DFT results

r2SCAN, against HSE06's band edges run on NaSn2I5 in Pbam, H in an interstitial position (H_i) (remark: relaxed again to an a axis 9% longer than its try's) finished: defect's donor level, below the conduction-band bottom = 1.17 eV, defect's acceptor level, above the valence-band top = 1.27 eV, defect's deepest level, from the nearer band edge = 1.17 eV, formation energy of interstitial H⁺ at the valence-band top = 0.32 eV
r2SCAN, against HSE06's band edges run on BeSiAs2 in Pca21, H in an interstitial position (H_i) finished: defect's donor level, below the conduction-band bottom = 1.02 eV, defect's deepest level, from the nearer band edge = 0.66 eV, defect's acceptor level, above the valence-band top = 0.66 eV, formation energy of interstitial H⁺ at the valence-band top = 1.42 eV
r2SCAN, against HSE06's band edges run on K2Nb2MoO6 in Amm2, H in an interstitial position (H_i) finished: defect's donor level, below the conduction-band bottom = 1.17 eV, defect's acceptor level, above the valence-band top = 0.65 eV, defect's deepest level, from the nearer band edge = 0.65 eV, formation energy of interstitial H⁺ at the valence-band top = 1.92 eV
r2SCAN, against HSE06's band edges run on Ge in P43212, interstitial H finished: defect's donor level, below the conduction-band bottom = 0.06 eV, defect's deepest level, from the nearer band edge = 0.06 eV, defect's acceptor level, above the valence-band top = 0.87 eV, formation energy of interstitial H⁺ at the valence-band top = 0.99 eV
r2SCAN, against HSE06's band edges run on Cs3Ta2As4O12Cl in R-3m, Ge on As's site finished: defect's donor level, below the conduction-band bottom = 2.85 eV, defect's deepest level, from the nearer band edge = 1.71 eV, defect's acceptor level, above the valence-band top = 1.71 eV
r2SCAN+rVV10, against HSE06's band edges run on (C2H6)(S12) in R-3m, P on S's site finished: defect's donor level, below the conduction-band bottom = 2.53 eV, defect's acceptor level, above the valence-band top = 2.19 eV, defect's deepest level, from the nearer band edge = 1.07 eV, peak energy of the acceptor's emission = 2.00 eV, defect's classical barrier to capture = 5.27 eV
r2SCAN, against HSE06's band edges run on BaSr2BiIBr2 in P4/mmm, H in an interstitial position (H_i) finished: defect's donor level, below the conduction-band bottom = 1.27 eV, defect's acceptor level, above the valence-band top = 0.22 eV, defect's deepest level, from the nearer band edge = 0.22 eV, formation energy of interstitial H⁺ at the valence-band top = 1.30 eV
a hydrogen-like model (on r2SCAN+rVV10's band mass) run on PdS2 in C2/c, H in an interstitial position (H_i) (remark: a hydrogen-like estimate) finished: defect's donor level, below the conduction-band bottom = 0.01 eV, defect's deepest level, from the nearer band edge = 0.01 eV
r2SCAN+rVV10, against HSE06's band edges run on LiMg3InTeSe4 in P1, Sb at the Te position (Sb_Te) finished: defect's donor level, below the conduction-band bottom = 1.98 eV, defect's acceptor level, above the valence-band top = 1.34 eV, defect's deepest level, from the nearer band edge = 1.34 eV, peak energy of the acceptor's emission = 1.17 eV, defect's classical barrier to capture = 0.74 eV
r2SCAN, against HSE06's band edges run on LiLa3SiS7 in P63, P on S's site finished: defect's donor level, below the conduction-band bottom = 1.99 eV, defect's acceptor level, above the valence-band top = 0.96 eV, defect's deepest level, from the nearer band edge = 0.96 eV
r2SCAN, against HSE06's band edges run on beta-AgI in P63mc, interstitial H finished: defect's donor level, below the conduction-band bottom = 1.69 eV, defect's acceptor level, above the valence-band top = 1.20 eV, defect's deepest level, from the nearer band edge = 1.20 eV, formation energy of interstitial H⁺ at the valence-band top = 1.21 eV
r2SCAN, against HSE06's band edges run on pseudowollastonite (CaSiO3) in C2/c, Cl in an interstitial position (Cl_i) finished: defect's donor level, below the conduction-band bottom = 5.14 eV, defect's deepest level, from the nearer band edge = 1.75 eV, defect's acceptor level, above the valence-band top = 1.75 eV
r2SCAN, against HSE06's band edges run on Sr3Pb2SnTe6 in C2/m, H in an interstitial position (H_i) finished: defect's donor level, below the conduction-band bottom = 1.12 eV, defect's acceptor level, above the valence-band top = 0.78 eV, defect's deepest level, from the nearer band edge = 0.78 eV, formation energy of interstitial H⁺ at the valence-band top, from H2 gas = 1.06 eV
a hydrogen-like model (on r2SCAN's band mass) run on Ti6Al2O in Fm-3m, H in an interstitial position (H_i) (remark: a hydrogen-like estimate) finished: defect's donor level, below the conduction-band bottom = 0.00 eV, defect's deepest level, from the nearer band edge = 0.00 eV
r2SCAN, against HSE06's band edges run on Ca2Ge7O16 in P-4b2, interstitial Ru finished: defect's donor level, below the conduction-band bottom = 1.24 eV, defect's deepest level, from the nearer band edge = 1.95 eV
r2SCAN+rVV10, against HSE06's band edges run on AlGe2As in Pmm2, interstitial H finished: defect's donor level, below the conduction-band bottom = 0.49 eV, defect's acceptor level, above the valence-band top = 0.44 eV, defect's deepest level, from the nearer band edge = 0.44 eV, formation energy of interstitial H⁺ at the valence-band top = 1.29 eV
r2SCAN, against HSE06's band edges run on Li2SrGeS4 in I-42m, Ga at the Ge position (Ga_Ge) finished: defect's donor level, below the conduction-band bottom = 2.74 eV, dopant acceptor level above the valence-band top = 0.65 eV, defect's deepest level, from the nearer band edge = 0.65 eV
r2SCAN+rVV10, against HSE06's band edges run on ZnBe3Te4 in P3m1, H in an interstitial position (H_i) finished: defect's donor level, below the conduction-band bottom = 2.15 eV, defect's acceptor level, above the valence-band top = 0.31 eV, defect's deepest level, from the nearer band edge = 0.31 eV, formation energy of interstitial H⁺ at the valence-band top = 1.84 eV
r2SCAN, against HSE06's band edges run on YCu2ScTeSe3 in P3m1, H in an interstitial position (H_i) finished: defect's donor level, below the conduction-band bottom = 1.19 eV, defect's acceptor level, above the valence-band top = 0.05 eV, defect's deepest level, from the nearer band edge = 0.05 eV, formation energy of interstitial H⁺ at the valence-band top = 1.52 eV
r2SCAN, against HSE06's band edges run on YBiAlRhO6 in P-1, interstitial Na finished: defect's donor level, below the conduction-band bottom = 1.05 eV, defect's acceptor level, above the valence-band top = 2.16 eV, defect's deepest level, from the nearer band edge = 1.05 eV
r2SCAN+rVV10, against HSE06's band edges run on CdBe4Te5 in I-4, interstitial H finished: defect's donor level, below the conduction-band bottom = 1.91 eV, defect's acceptor level, above the valence-band top = 0.94 eV, defect's deepest level, from the nearer band edge = 0.94 eV, formation energy of interstitial H⁺ at the valence-band top = 1.28 eV
r2SCAN, against HSE06's band edges run on Y3GaO6 in Cmc21, Cu in an interstitial position (Cu_i) finished: defect's donor level, below the conduction-band bottom = 1.50 eV, defect's deepest level, from the nearer band edge = 1.81 eV, defect's acceptor level, above the valence-band top = 3.95 eV
r2SCAN+rVV10, against HSE06's band edges run on Cs2HfS4 in Pbca, P at the S position (P_S) finished: defect's donor level, below the conduction-band bottom = 2.87 eV, defect's acceptor level, above the valence-band top = 1.65 eV, defect's deepest level, from the nearer band edge = 1.47 eV, peak energy of the acceptor's emission = 1.17 eV, defect's classical barrier to capture = 0.71 eV
r2SCAN, against HSE06's band edges run on wurtzite ZnS in P63mc, P at the S position (P_S) finished: defect's donor level, below the conduction-band bottom = 3.23 eV, defect's acceptor level, above the valence-band top = 0.95 eV, defect's deepest level, from the nearer band edge = 0.95 eV, peak energy of the acceptor's emission = 2.24 eV, defect's classical barrier to capture = 5.02 eV
a hydrogen-like model (on r2SCAN's band mass) run on BaLaAlTiO6 in P4mm, Na in an interstitial position (Na_i) (remark: a hydrogen-like estimate) finished: defect's donor level, below the conduction-band bottom = 0.00 eV, defect's deepest level, from the nearer band edge = 0.00 eV
a hydrogen-like model (on r2SCAN's band mass) run on T2-MgAl2C2 in P-3m1, Si at the Al position (Si_Al) (remark: a hydrogen-like estimate) finished: defect's donor level, below the conduction-band bottom = 0.01 eV, defect's deepest level, from the nearer band edge = 0.01 eV
r2SCAN, against HSE06's band edges run on Ac2MgO4 in I4/mmm, Cl in an interstitial position (Cl_i) finished: defect's donor level, below the conduction-band bottom = 3.51 eV
r2SCAN, against HSE06's band edges run on Ti3O3N2 in Cmcm, Al on Ti's site finished: defect's donor level, below the conduction-band bottom = 1.79 eV, defect's deepest level, from the nearer band edge = 0.94 eV, defect's acceptor level, above the valence-band top = 0.94 eV, defect's classical barrier to capture = 0.81 eV, peak energy of the acceptor's emission = 1.55 eV
r2SCAN, against HSE06's band edges run on K2TlIn3O6 in C2/m, Cd at the In position (Cd_In) finished: defect's donor level, below the conduction-band bottom = 2.05 eV, dopant acceptor level above the valence-band top = 0.84 eV, defect's deepest level, from the nearer band edge = 0.84 eV
r2SCAN+rVV10, against HSE06's band edges run on chalcopyrite LiInS2, Cd at the In position (Cd_In) finished: defect's donor level, below the conduction-band bottom = 2.53 eV, dopant acceptor level above the valence-band top = 0.77 eV, defect's deepest level, from the nearer band edge = 0.77 eV
r2SCAN+rVV10, against HSE06's band edges run on K2SeCl4 in I4/mmm, S at the Cl position (S_Cl) finished: defect's donor level, below the conduction-band bottom = 3.13 eV
r2SCAN, against HSE06's band edges run on Lu3Al5O12 in Ia-3d, Li in an interstitial position (Li_i) finished: defect's donor level, below the conduction-band bottom = 0.55 eV, defect's deepest level, from the nearer band edge = 0.55 eV